DFT results

Compound, Symmetry, System, Theory, Result
Ca0.35Sr0.65WO4, "I41/a, tetragonal", random mixed crystal, r2SCAN meta-GGA, enthalpy of mixing 5.4 meV per atom; ΔH_mix/[x(1 − x)] 0.143 eV per shared site; density 6.27 g cm⁻³; relative volume of mixing ΔV_mix/V_Vegard 0.1 %
BaSi(PO4)2, C2/m, Mn on Si's site, HSE06 hybrid DFT, charge-state transition level (0/-) referenced to the VBM 2.53 eV; charge-state transition level (0/-) under the CBM 4.87 eV; charge-state transition level (-/2-) referenced to the VBM 4.55 eV; charge-state transition level (-/2-) under the CBM 2.84 eV
CdIn4As4S, "R3m, rhombohedral", "magnesium replacing indium, site 3a: 0 0 0.4", HSE06 hybrid DFT, charge-state transition level (0/-) referenced to the VBM 0.04 eV; charge-state transition level (0/-) under the CBM 0.44 eV
FeO, "C2/c, monoclinic", "(10-1) facet, top layer FeO, then FeO, from the bulk band edges", r2SCAN+U, electron affinity 2.38 eV